DFT results

Ba3CaIr2O9(0001) surface [P-3m1], top layer half a plane of Ca, then Ba by r2SCAN meta-GGA => vertical relaxation of surface calcium (negative towards the centre of the slab) -0.19 angstrom